First-principles data

Calculations on BaCaTi2O6 (Fm-3m) with BLYP yield a computed min. direct gap of 1.885 eV.